[rVV10] PtTeCl2 (space group P-1, No. 2), two-dimensional crystal, 1L: ionisation energy = 7.13 eV
[optB88-vdW] YHBrI (space group P63mc, No. 186), two-dimensional crystal, 2L (remark: doubtful): ionisation energy = 6.07 eV